Computed values

| crystal | symmetry | case | theory | valence band maximum below the vacuum level [eV] | experiment |
|---|---|---|---|---|---|
| ordered Sn₀.₅Ge₀.₅O₂ | Pmn2₁, No. 31 | (100) surface plane, 4.6 Å film | GGA-PBE | 6.81 | - |
| SiO₂ | Pna2₁, No. 33 | (100) surface plane, 10.2 Å film | LDA | 7.23 | SiO2 (amorphous): ionisation energy 9.4 eV |
| β-Ga₂O₃ | C2/m, No. 12 | (100) surface plane, 11.9 Å film | LDA | 7.38 | - |
| ThGeO4 | I41/amd | (110) surface, 12.8 Å film | HSE06+D3(BJ) | 8.12 | - |
| orthorhombic perovskite MgGeO₃ | - | (001) surface plane, 9.9 Å film | r²SCAN | 7.10 | - |
| tantalum oxide (Ta₂O₅) | Cmmm, No. 65 | (010) surface plane, 6.6 Å film | GGA-PBE | 5.61 | - |
| ordered ZnS₀.₈Te₀.₂ | I4̄m2, No. 119 | (100) surface plane, 7.8 Å film | r²SCAN | 5.27 | - |
| alpha-LiAlO₂ | - | (112̄0) surface plane, 5.6 Å film | PBE+D3(BJ) | 5.94 | - |